First-principles data

With PBE, we obtain for TaVCSi in R3m a density of states within about 0.2 eV of the Fermi energy of 0.902 states/eV per atom and a Fermi-surface average of v_F of 3.473 10⁵ m/s.
With PBEsol, we obtain for hcp Ru in P63/mmc (+2.25% biaxial strain in the (10-10) plane) a density of states within about 0.2 eV of the Fermi energy of 0.843 states/eV per atom, a Fermi-surface average of v_F of 6.312 10⁵ m/s, a strain energy of 29.67 meV atom⁻¹ and an average in-plane stress (tensile positive) of 14.87 GPa.